Simulation summary

## gas-phase ion-pair dissociation e⁻ + WF(NH2) → W(NH2)⁺ + F⁻ + e⁻
B2GP-PLYP-D3(BJ)//ωB97X-D3(BJ) results
remark: not checked against measurements; a ground state's spin is unsure
Eth (thermochemical, 0 K): 9.60 eV

## gas-phase DEA reaction CrO2(OH)2 + e⁻ → CrO(OH)2 + O⁻
CCSD(T)//ωB97X-D3(BJ) results
remark: not checked against measurements; some of this molecule's thresholds have a large triples correction
Eth (thermochemical, 0 K): 3.46 eV

## electron-attachment-induced fragmentation of vapor-phase CF2Br2 into CFBr2⁻ and neutral F
CCSD(T)//ωB97X-D3(BJ) results
remark: not checked against measurements
Eth (thermochemical, 0 K): 2.45 eV

## formation of the SiH3⁺/NbCl4⁻ ion pair in electron collisions with free Nb(SiH3)Cl4 molecules
ωB97M-V//ωB97X-D3(BJ) results
remark: not checked against measurements; far from the other functionals
Eth (thermochemical, 0 K): 6.65 eV

## the gas-phase dissociative electron attachment e⁻ + SiH3(nBu) → SiH3 + nBu⁻
ωB97M-V//ωB97X-D3(BJ) results
remark: not checked against measurements
Eth (thermochemical, 0 K): 3.69 eV

## gas-phase EI fragmentation pathway CHF2CHF + e⁻ → CHF2CF + H⁺ + 2e⁻, parent molecule: 1,2,2-trifluoroethyl radical
CCSD(T)//ωB97X-D3(BJ) results
remark: not checked against measurements
Eth (thermochemical, 0 K): 17.62 eV

## gas-phase ion-pair formation e⁻ + W(tBu)F5 → W(tBu)F4⁺ + F⁻ + e⁻
r2SCAN-D4//ωB97X-D3(BJ) results
remark: not checked against measurements
Eth (thermochemical, 0 K): 8.81 eV

## electron-induced heterolysis RuH(PF3) → RuH⁺ + PF3⁻ in the gas phase
r2SCAN-D4//ωB97X-D3(BJ) results
remark: not checked against measurements; a ground state's spin is unsure
Eth (thermochemical, 0 K): 10.75 eV

## gas-phase ion-pair dissociation e⁻ + NbBr2 → NbBr⁺ + Br⁻ + e⁻
r2SCAN-D4//ωB97X-D3(BJ) results
remark: not checked against measurements
Eth (thermochemical, 0 K): 8.23 eV

## gas-phase dissociative electron attachment e⁻ + SbH2(OMe) → SbH2⁻ + OCH3
B2GP-PLYP-D3(BJ)//ωB97X-D3(BJ) results
remark: not checked against measurements
Eth (thermochemical, 0 K): 1.49 eV

## the gas-phase dissociative electron attachment e⁻ + ZnMe2(PH3) → ZnMe(PH3) + CH3⁻
r2SCAN-D4//ωB97X-D3(BJ) results
remark: not checked against measurements
Eth (thermochemical, 0 K): 3.01 eV

## the gas-phase dissociative electron attachment e⁻ + BMeI → BI + CH3⁻
r2SCAN-D4//ωB97X-D3(BJ) results
remark: not checked against measurements
Eth (thermochemical, 0 K): 3.30 eV

## gas-phase dissociative ionization e⁻ + BH3(NMe3) → BH3⁺ + NMe3 + 2 e⁻
B2GP-PLYP-D3(BJ)//ωB97X-D3(BJ) results
remark: not checked against measurements
Eth (thermochemical, 0 K): 13.33 eV

## W(C6H6)(CO)⁻ formation through loss of neutral CO in DEA to gaseous W(C6H6)(CO)2
r2SCAN-D4//ωB97X-D3(BJ) results
remark: not checked against measurements; a ground state's spin is unsure
Eth (thermochemical, 0 K): 1.64 eV

## gas-phase ion-pair dissociation e⁻ + GaCl3(OH2) → GaCl2(OH2)⁺ + Cl⁻ + e⁻
B2GP-PLYP-D3(BJ)//ωB97X-D3(BJ) results
remark: not checked against measurements
Eth (thermochemical, 0 K): 7.74 eV

## the gas-phase dissociative electron attachment e⁻ + Cu(acac)(CO) → Cu(acac)⁻ + CO, acac: acetylacetonato
PBE0-D3(BJ)//ωB97X-D3(BJ) results
remark: not checked against measurements
Eth (thermochemical, 0 K): 1.23 eV

## gas-phase dissociative electron attachment e⁻ + GaMe2(SiCl3) → GaMe(SiCl3) + CH3⁻
PBE0-D3(BJ)//ωB97X-D3(BJ) results
remark: not checked against measurements
Eth (thermochemical, 0 K): 3.14 eV

## reaction H2SO4(g) + e⁻ → SO2(OH)(g) + OH⁻(g), parent molecule: sulfuric acid
PBE0-D3(BJ)//ωB97X-D3(BJ) results
remark: not checked against measurements
Eth (thermochemical, 0 K): 2.16 eV

## the gas-phase dissociative ionization e⁻ + IrCp(NMe3) → IrCp⁺ + NMe3 + 2 e⁻
r2SCAN-D4//ωB97X-D3(BJ) results
remark: not checked against measurements
Eth (thermochemical, 0 K): 8.40 eV

## gas-phase dissociative electron attachment e⁻ + BBr3(OMe2) → BBr3⁻ + Me2O
PBE0-D3(BJ)//ωB97X-D3(BJ) results
remark: not checked against measurements
Eth (thermochemical, 0 K): -0.43 eV

## gas-phase EI fragmentation pathway SiH3(OCH2CF3) + e⁻ → SiH2(OCH2CF3) + H⁺ + 2e⁻
B2GP-PLYP-D3(BJ)//ωB97X-D3(BJ) results
remark: not checked against measurements
Eth (thermochemical, 0 K): 17.43 eV

## gas-phase dissociative ionization e⁻ + Ru(EtCp)Me → Ru(EtCp)⁺ + CH3 + 2 e⁻
B2GP-PLYP-D3(BJ)//ωB97X-D3(BJ) results
remark: not checked against measurements
Eth (thermochemical, 0 K): 8.41 eV

## gas-phase dissociative electron attachment e⁻ + In(C5Me5)Me → In(C5Me5) + CH3⁻
ωB97M-V//ωB97X-D3(BJ) results
remark: not checked against measurements
Eth (thermochemical, 0 K): 0.27 eV

## gas-phase dissociative electron attachment e⁻ + Zn(NHMe)2 → Zn(NHMe)⁻ + NHMe
r2SCAN-D4//ωB97X-D3(BJ) results
remark: not checked against measurements
Eth (thermochemical, 0 K): 1.84 eV

## the gas-phase dissociative electron attachment e⁻ + GaHFCl → GaHF⁻ + Cl
PBE0-D3(BJ)//ωB97X-D3(BJ) results
remark: not checked against measurements
Eth (thermochemical, 0 K): 2.64 eV

## the gas-phase dissociative ionization e⁻ + LaMe2(OH) → LaMe2 + OH⁺ + 2 e⁻
r2SCAN-D4//ωB97X-D3(BJ) results
remark: not checked against measurements
Eth (thermochemical, 0 K): 18.11 eV

## gas-phase dissociative electron attachment e⁻ + Zr(OEt)4 → Zr(OEt)3⁻ + OEt
ωB97M-V//ωB97X-D3(BJ) results
remark: not checked against measurements; a structure keeps a stray imaginary mode
Eth (thermochemical, 0 K): 4.55 eV

## electron-attachment-induced fragmentation of vapor-phase TiF2(NH2) into TiF(NH2)⁻ and neutral F
ωB97M-V//ωB97X-D3(BJ) results
remark: not checked against measurements
Eth (thermochemical, 0 K): 5.76 eV

## gas-phase dissociative electron attachment e⁻ + AlBr3(OMe2) → AlBr3⁻ + Me2O
PBE0-D3(BJ)//ωB97X-D3(BJ) results
remark: not checked against measurements
Eth (thermochemical, 0 K): -0.33 eV

## the gas-phase dissociative electron attachment e⁻ + SiF2(OMe) → SiF(OMe) + F⁻
ωB97M-V//ωB97X-D3(BJ) results
remark: not checked against measurements
Eth (thermochemical, 0 K): 0.95 eV

## gas-phase ion-pair formation e⁻ + TaMe2 → TaMe⁺ + CH3⁻ + e⁻
r2SCAN-D4//ωB97X-D3(BJ) results
remark: not checked against measurements
Eth (thermochemical, 0 K): 9.94 eV

## formation of the NH3⁺/BCl2⁻ ion pair in electron collisions with free BCl2(NH3) molecules
r2SCAN-D4//ωB97X-D3(BJ) results
remark: not checked against measurements
Eth (thermochemical, 0 K): 9.94 eV